Simulation summary

crystal  space group  functional  remark  ΔE$_{mix}$ vs. R$\bar{3}$c AgTaO$_{3}$ and R$\bar{3}$c AgSbO$_{3}$ [meV per atom]
Ag$_{2}$O$_{6}$SbTa  R$\bar{3}$  AM05  doubtful: the cell and its end members may not have kept one structure  2.473